Calculated properties

- β-Si3N4 (P63/m), C on Si's site next to O on N's site, charge +1, on the N site with 3 Si at 1.73 Å, atom: C with 3 N at 1.38 to 1.40 Å, part of the defect: r²SCAN C Bader charge q (ground state) 1.57 e